First-principles data

Calculations on the zinc hafnium titanium nitride Zn₂HfTiN₄ in P2/m, no. 10 with HSE06 hybrid DFT yield an average distance between Zn and its 6 nearest neighbours of 2.248 Å. With r2SCAN meta-GGA, we obtain for ZnSnSSe in P2/m an average distance between Zn and its 6 nearest neighbours of 2.660 Å.